Computed values

Y$_5$Si$_3$N$_9$ (Cmce) by r2SCAN -> cell volume per atom 12.6 Å3/atom
Ag$_2$Ti$_2$VO$_6$(PO$_4$) (Pna2$_1$), (101)-oriented surface by r2SCAN+rVV10 (remark: perhaps lowered by a distortion) -> surface energy per unit area 1.06 J/m2